Computed values

| crystal | case | method | remark | Bader charge of C with the core hole (hole charge included) [e] | Bader electron gain ΔN of the adsorbate in response to core ionization (overestimates the transferred charge) |
|---|---|---|---|---|---|
| bare, unpassivated (100) TiN | C atom (bonded to 3 H and O; one of 3 alike) of intact adsorbed Si(nPr)(OMe)3, adsorption density 0.56 nm⁻² | r2SCAN on r2SCAN+rVV10 geometries | the hole is probably overscreened in this small cell | -0.61 | 0.54 |